With the Wannier-Mott model (on r²SCAN's masses and permittivity), we obtain for trigonal GaSeCl (P3m1) an excitonic binding energy EB from the Mott–Wannier model of 0.097 eV and a Wannier-Mott exciton radius of 16.0 Å. With strained cells' levels (r²SCAN, without spin-orbit coupling), we obtain for tetragonal Ag₂GaAlTe₄ (I-42m) (temperature: 600, bands: hse06, carriers: electrons, doping: 19) an electron deformation potential of 5.0 eV.